DFT results

crystal; space group; system; method; remark; result
wurtzite ZnO with Li on 25% of the cation sites and Sc on 25% of the cation sites; -; stress-free, one quasi-random Zn24Li12Sc12O48 cell; DFT-PBEsol; not checked against measurements; kt² 33.0 %
CuAl; C2/m; randomly placed Al vacancies, 12.0 per 100 lattice sites, or 24% of the Al sites; r²SCAN on PBEsol geometries; "the lattice partly rebuilt itself on relaxing; a cell changed shape, which a film might not allow; not fully relaxed"; g(EF), electronic density of states per atom at the Fermi level 0.25 states/(eV atom)
polar orthorhombic (Pca21) HfO2 with La on 6.25% of the cation sites and Ta on 6.25% of the cation sites; -; stress-free, one quasi-random Hf28La2Ta2O64 cell, single domain, axis 1 the long one and 3 along the polarization as counted from fluorite; DFT (LDA); not checked against measurements; "d33 piezoelectric coefficient -3.3 pm/V; d31 piezoelectric coefficient -1.9 pm/V; d32 piezoelectric coefficient -1.3 pm/V; d15 piezoelectric coefficient -1.7 pm/V; d24 piezoelectric coefficient 8.3 pm/V; effective thin-film piezoelectric constant d33,f, clamped in plane, along c -4.43 pm/V"
the aqueous conversion of [Co(C2H3O2)(H2O)5]²⁺ (octahedral, singlet, ligand bound by 1 carboxyl O) to [Co(C2H3O2)(H2O)4]²⁺ (octahedral, singlet, ligand bound by 2 carboxyl O); -; "balanced by liquid water; ligand, in any protonation state: acetate"; LC-ωPBE-D3(BJ)/SMD//B3LYP-D4 with no outer waters; not checked against measurements; ΔG°(25 °C) 6.3 kJ mol⁻¹